First-principles data

## strontium diazenide in I4/mmm, No. 139
DFT-r2SCAN results
shear modulus of elasticity: 38 GPa
elastic modulus: 98 GPa

## Si₁₁Y₈ (112̄0) surface in P6̄m2, No. 187
DFT-r2SCAN results
electron work function: 3.6 eV

## Sb₃₁Sc₃₂Si in Im3̄m, No. 229
DFT-PBEsol results
calculated density: 6.00 g/cm3
decomposition energy ΔEd (compound minus competing phases): 326 meV/atom
DOS at EF: 1.17 per eV per atom

## Hg4CdSe5 in I-4m2
DFT-HSE06 results
calculated minimum direct energy gap: 0.12 eV
calculated band gap with SOC: 0.00 eV